We ran r2SCAN on La2NiCu (Amm2) and found that its width of hyperbolic range is 0.00 eV and its mean interband ε2 from 800 to 2500 nm is 39.